First-principles data

| formula | space group | system | theory | volume [Å³ per atom] |
|---|---|---|---|---|
| intermetallic VNb5Sn2 | #115 | +1.6% (100) biaxial strain | r2SCAN | 18.4 |
| indium tin nitride (In2SnN) | #194 | - | r2SCAN | 20.1 |
| L12 Pd3Fe | - | - | HSEsol | 14.0 |
| intermetallic RhAgCuAl5 | #156 | - | MS-PBEl | 15.6 |